Ga-on-Si defect in atomic layer 3 (site 1, next to 4 Si atoms) of the Si/amorphous Ti0.50Si0.50 junction, sample 1; r²SCAN (VASP, relaxed); segregation energy from the bulk: -1.17 eV; shift of the electron barrier: 0.241 eV; volume added by the dopant: -0.186 Å³
single Na atom moving along the O–Si⁴⁺–O linkage around site no. 15 (θ(Si–O–Si) = 143°, 135°) at the model B Si(001)–SiO2 interface with -1.5% applied strain and a total charge of +1; r²SCAN (CP2K, on a learned potential's structure); energy change in the hop: -1.07 eV; migration barrier: 0.0384 eV
O/Re(1 ML)/Pt/Re(0001) system subjected to -2% strain; r²SCAN (our DFT code) (remark: may be unconverged); change in work function at 1/4 ML: -0.10 eV
O/Rh(1 ML)/Pt(111) (300 L O2 dosed at 600 K); the mean of r²SCAN and BEEF-vdW; adsorption energy of the last O atoms: -1.60 eV; mean O adsorption energy: -2.01 eV
CF2 release from (H3C)(H3SiO)2Si-CF3; MP2 (PySCF); barrier: 1.516 eV; reaction energy: 0.685 eV
Si hopping along Sn(for Si³⁺)-O-Si⁴⁺ at a Si(110)/SiO2 interface, model D (across 28: Si-O-Si 158°); PET-MAD (a learned potential); formation energy relative to the atom in crystalline Si: 3.47 eV; energy change in the hop: 0.544 eV
Σ17(410) boundary in copper containing S in interstitial void 1 and missing both its loosely packed atom and its tightly packed atom; PET-MAD (a learned potential); segregation energy per defect: -0.705 eV; excess volume: 1.25 Å
N-doped W Σ5(100) twist GB (interstitial site 2); r2SCAN meta-GGA; segregation energy per defect: -3.48 eV; boundary energy: 1.94 J/m²; excess volume: 0.316 Å; specific resistance: 1.848 fΩ m²
Ga for Si in plane 3 (site 2, with 1 Ge and 3 Si as neighbours) at a contact of amorphous Ti0.33(Si,Ge)0.67 on Si0.5Ge0.5, sample 4; a tunnelling model on HSE06 (VASP, unrelaxed); log10 of the contact resistivity in Ω cm²: -9.17
Sb hop via Si³⁺-O-Si⁴⁺ at the Si(110)–SiO2 interface (model A, crossing site 19, ∠Si-O-Si = 143°, ε = -1.2%); PET-MAD (a learned potential); formation energy relative to the atom in crystalline Si: 4.66 eV; energy change in the hop: -1.97 eV; migration barrier: 0.0564 eV
B-on-Si defect in atomic layer 3 (site 2, next to 4 Si atoms) of the Si/amorphous Ni0.50Si0.50 junction, sample 1; r2SCAN meta-GGA; volume added by the dopant: -10.6 Å³; energy left once the dopant is taken out: -0.00019 eV; volume change left once the dopant is taken out, in size: 0.19 Å³
oxygen on a monolayer of Rh on Os on Ru(0001); PET-MAD (a learned potential); O adsorption energy at 1/4 ML: -2.69 eV; O adsorption energy from 1/4 to 1/2 ML: -2.20 eV; O adsorption energy from 1/2 to 1 ML: -1.10 eV; upright O vibration at 1/4 ML: 477 cm⁻¹
Ru (10-11) grain boundary with C at interstitial site 3 and substitutional S at the tight site; PET-MAD (a learned potential); segregation energy per defect: -0.0744 eV; boundary energy: 0.217 J/m²; excess volume: 2.01 Å
Σ5(310) grain boundary of Cu doped interstitially with O at site 1; r²SCAN (CP2K, on a learned potential's structure); specific resistance: 0.9285 fΩ m²
Si²⁺ → O → Si⁴⁺ hop of O in Si(001)/SiO2 interface model B (across 32, Si–O–Si 168°, ε = +7.5%); PET-MAD (a learned potential); energy change in the hop: 0.000 eV; migration barrier: 2.03 eV
Sb-for-Si substitution in layer 4 of wide a-Ti0.50(Si,Ge)0.50/Si0.5Ge0.5 interface sample 6 (site 1, NN: 1 Ge + 3 Si); a tunnelling model on HSE06 + SOC; log10 of the contact resistivity in Ω cm²: -9.14
In substituting for Si in the film (site 1, 2 Ti and 4 Si neighbors) of the amorphous Ti0.50Si0.50/Si contact (wide sample 4); PET-MAD (a learned potential, unrelaxed); segregation energy from the bulk: 0.0773 eV
Ga-on-Si defect in atomic layer 4 (site 1, next to 4 Si atoms) of the Si/amorphous Zr0.50Si0.50 junction, sample 1; r²SCAN (VASP, relaxed); segregation energy from the bulk: -0.131 eV; shift of the electron barrier: 0.677 eV; volume added by the dopant: -0.0458 Å³
elementary diffusion step of radon along an O-Si⁴⁺-O linkage in amorphous SiO2 (structure C, around site 60, Si-O-Si bridging angles 131° and 129°); PET-MAD (a learned potential); formation energy relative to the atom in crystalline Si: -7.20 eV; energy change in the hop: 0.00201 eV
chemisorbed O on 1 ML Al/Re(0001) strained by -1%; PET-MAD (a learned potential); O adsorption energy at 1/4 ML: -5.46 eV; O adsorption energy from 1/4 to 1/2 ML: -5.12 eV; O adsorption energy from 1/2 to 1 ML: -6.08 eV; upright O vibration at 1/4 ML: 401 cm⁻¹
germanium jump along Si(IV)-N-Si(IV) in amorphous SiO2 model G (across bridge 21, a 130° Si-O-Si bridge with O replaced by N); r²SCAN (VASP, on a learned potential's structure); formation energy relative to the atom in crystalline Si: 3.49 eV; migration barrier: 0 eV
O on the Ru(0001)-supported Ir monolayer with an interlayer of Os (slab strained by -3%); PET-MAD (a learned potential); O adsorption energy at 1/4 ML: -2.26 eV; O adsorption energy from 1/4 to 1/2 ML: -1.96 eV; O adsorption energy from 1/2 to 1 ML: -0.555 eV; upright O vibration at 1/4 ML: 517 cm⁻¹
Σ = 9 (221) grain boundary in Co with solute P in interstitial void 1; PET-OMATPES (a learned potential); segregation energy per defect: -0.837 eV; boundary energy: 0.611 J/m²; excess volume: 0.639 Å
Sb-on-Si defect in atomic layer 3 (site 4, next to 4 Si atoms) of the Si/amorphous Ti0.62Si0.38 junction, sample 2; a tunnelling model on r²SCAN (VASP, relaxed); log10 of the contact resistivity in Ω cm²: -9.30
gas-phase H2(H3SiO)Si–OH; CCSD(T) at the basis limit; Si-O bond energy: 5.720 eV; reaction energy with a CF radical: -2.237 eV
a Σ5(310) grain boundary in W with B in hole 1; r²SCAN (our DFT code, on a learned potential's structure, mesh ang: 32); segregation energy per defect: -4.51 eV; boundary energy: -2.12 J/m²
interfacial N diffusion step in Si(001)/SiO2 (model B, entry 21, path Si⁰→Si²⁺→O, r(Si-Si) = 2.35 Å, θ(Si-O-Si) = 142°, strain = -1.2%); PET-MAD (a learned potential); energy change in the hop: 4.02 eV; migration barrier: 4.64 eV
single tellurium atom migrating along the O–Si⁴⁺–O linkage around site 16 (Si–O–Si angles 140° and 162°) at the model A Si(001)–SiO2 interface subjected to -8.0% strain; PET-MAD (a learned potential); formation energy relative to the atom in crystalline Si: 2.91 eV; migration barrier: 1.08 eV
gas-phase (HO)3Si–OSiH3; CCSD(T) at the basis limit; Si-O bond energy: 6.300 eV; reaction energy with an F atom: -0.891 eV; reaction energy with a CF radical: -1.767 eV
a-SiO2 model D with S hopping by the O-Si(IV)-O route around site 40 (Si-O-Si = 123° and 128°); PET-MAD (a learned potential); energy change in the hop: 3.62 eV; migration barrier: 4.78 eV
oxygen on the (111) face of iridium after a 30-langmuir dose of O2 at 400 K; kinetic Monte Carlo on PET-MAD (a learned potential); oxygen coverage: 0.67 ML
O/Re(1 ML)/Rh/Re(0001) system subjected to -1% strain; the mean of r²SCAN and BEEF-vdW; O adsorption energy at 1/4 ML: -3.50 eV; O adsorption energy from 1/4 to 1/2 ML: -3.29 eV; O adsorption energy from 1/2 to 1 ML: -3.01 eV; change in work function at 1/4 ML: -0.13 eV; upright O vibration at 1/4 ML: 531 cm⁻¹; energy of swapping the top two layers under oxygen: 0.31 eV/atom